Calculated properties

We ran DFT-PBEsol on substitutional magnesium on the titanium site in baddeleyite-type titanium dioxide (1 of 8 replaced) (remark: doubtful) and found that its energy of substitution is 6.00 eV. When substitutional copper on the silver site in silver tetracyanoborate (space group No. 215) (1 of 4 replaced) is calculated with DFT-PBEsol, the energy of substitution is -0.95 eV. We ran DFT-HSE06 on substitutional rhenium on the bismuth site in trirutile MgBi2O6 (1 of 8 replaced) (remark: doubtful: it includes the strain energy of another functional's geometry) and found that its energy of substitution is -3.54 eV. We ran DFT-HSE06 on S substituting for N (site 2 of 4) in In3N2P (space group P1) (1 in 16) (remark: doubtful) and found that its energy of substitution is -1.52 eV. We ran DFT-PBEsol on substitutional niobium on the vanadium site in magnesium orthovanadate (space group No. 64) (1 of 4 replaced) and found that its energy of substitution is -0.66 eV. When substitutional selenium on the phosphorus site (site 2 of 4) in In7AlP4As4 (space group No. 8) (1 of 12 replaced) is calculated with DFT-r2SCAN (remark: doubtful), the energy of substitution is 0.19 eV. When As substituting for Te in CuZn2GaTe4 (space group I-42m) (1 in 20) is calculated with DFT-r2SCAN (remark: doubtful), the energy of substitution is 0.79 eV. When substitutional nitrogen on the oxygen site in strontium zinc oxide (space group No. 152) (1 of 18 replaced) is calculated with DFT-HSE06, the energy of substitution is 5.04 eV. When substitutional nickel on the cobalt site (12-fold site) in Ti4Co7Ge3Si3 (space group No. 160) (1 of 14 replaced) is calculated with DFT-HSE06 (remark: doubtful: the cells may differ in a second way, such as a distortion that only some of them made, so their differences needn't come from the stated change), the energy of substitution is -0.38 eV. When substitutional cesium on the potassium site in K2P2O5F2 (space group No. 15) (1 of 8 replaced) is calculated with DFT-HSE06, the energy of substitution is 0.16 eV. We ran DFT-r2SCAN on substitutional manganese on the cobalt site (site 1 of 2) in dicobalt silicide (space group No. 62) (1 of 16 replaced) and found that its energy of substitution is -0.39 eV. When substitutional tellurium on the bromine site in AuSe6Br2 (space group No. 2) (1 of 6 replaced) is calculated with DFT-r2SCAN (remark: doubtful: it includes the strain energy of another functional's geometry), the energy of substitution is 0.66 eV. We ran DFT-PBEsol on substitutional strontium on the barium site (site 2 of 2) in Ba2MnO3 (space group No. 15) (1 of 8 replaced) (remark: not the ground state) and found that its energy of substitution is -0.03 eV. When substitutional germanium on the arsenic site in Sr2Ni2As2N (space group No. 12) (1 of 8 replaced) is calculated with DFT-HSE06, the energy of substitution is 0.56 eV. We ran DFT-PBEsol on Mg substituting for Hf in Hf2S (space group P63/mmc) (1 in 16) and found that its energy of substitution is 0.77 eV. When substitutional platinum on the cobalt site in SrCo2Al9 (space group No. 191) (1 of 4 replaced) is calculated with DFT-PBEsol, the energy of substitution is -0.50 eV. We ran r²SCAN+SOC on substitutional cadmium on the gold site (next to 6 Ag and 6 Au) in Au7Ag2 (space group No. 162) (1 of 21 replaced) (remark: doubtful: it includes the strain energy of another functional's geometry) and found that its energy of substitution is -0.17 eV. We ran PET-OMat-S (machine-learned potential) on substitutional scandium on the calcium site (8-fold site) in Ca4MgAg5 (space group No. 123) (1 of 16 replaced) and found that its energy of substitution is 0.09 eV. When La substituting for Lu in LuVO4 (space group C2/c) (1 in 4) is calculated with DFT-HSE06 (remark: doubtful: it includes the strain energy of another functional's geometry), the energy of substitution is -0.08 eV. We ran DFT-PBEsol on Co substituting for Ir (4-fold site) in Mg2Ir5AlB2 (space group P4/mbm) (1 in 20) and found that its energy of substitution is 0.29 eV. We ran optB86b-vdW on substitutional gallium on the boron site (next to 5 B and 1 C) in B13C2 (space group No. 166) (1 of 52 replaced) (remark: doubtful: it includes the strain energy of another functional's geometry) and found that its energy of substitution is 2.43 eV. We ran MACE-MPA-0 (machine-learned potential) on Co substituting for Ni (12-fold site) in Ca3Ni7B2 (space group C2/m) (1 in 21) and found that its energy of substitution is 0.41 eV. We ran DFT (LDA) on substitutional niobium on the palladium site in Cu3Au-type PdCu3 (1 of 8 replaced) (remark: doubtful: it includes the strain energy of another functional's geometry) and found that its energy of substitution is 1.44 eV. When In substituting for Si in Sc7Si2Te2 (space group Imm2) (1 in 6) is calculated with DFT-HSE06, the energy of substitution is 1.09 eV.